| formula | symmetry | case | theory | result |
|---|---|---|---|---|
| Ni2GeO4 | Fd-3m | - | r2SCAN+U | shear modulus 91 GPa; Young's modulus 239 GPa |
| Li3Be2GeBi | P-4m2, #115 | nonmagnetic calculation | r2SCAN meta-GGA | computed band gap 0.00 eV |
| tetraindium triselenide (In4Se3) | Pnnm, #58 | - | r2SCAN+rVV10 | density 5.95 g/cm³; energy above competing phases 8 meV/atom; cohesive energy 3.21 eV/atom |
| Ba16RhZr3Ti12O48 | R3m, #160 | - | r2SCAN meta-GGA | energy of formation -3.34 eV per atom |
| Nd5Ni2Sb | I4/mcm, #140 | - | r2SCAN meta-GGA | volume 26.7 Å³ per atom |
| Cu2CdSiTeSe3 | Cm, #8 | - | HSE06 hybrid DFT | computed least direct gap 1.38 eV; computed band gap with spin-orbit coupling 1.26 eV |
| ordered Sr0.125Ca0.875ZnO2 (1 1 1) surface | Cm, #8 | - | r2SCAN meta-GGA | surface energy 1.14 J/m² |
| IrV3O9 | C2/c, #15 | - | r2SCAN+U | computed band gap 0.79 eV |
| CuGeAsS | Pca2_1, #29 | - | r2SCAN meta-GGA | shear modulus 39 GPa; Young's modulus 101 GPa |
| cubic perovskite BaPaO3 | - | - | r2SCAN+rVV10 | computed least direct gap 0.19 eV |
| ScMg2Rh3 | P-3m1 | - | r2SCAN meta-GGA | density 7.28 g/cm³; energy above competing phases -7 meV/atom; cohesive energy 4.69 eV/atom; states at Fermi level 0.40 per eV per atom |
| CoSn | P6/mmm | - | r2SCAN meta-GGA | density 8.61 g/cm³; energy above competing phases 56 meV/atom; cohesive energy 3.90 eV/atom; states at Fermi level 0.49 per eV per atom |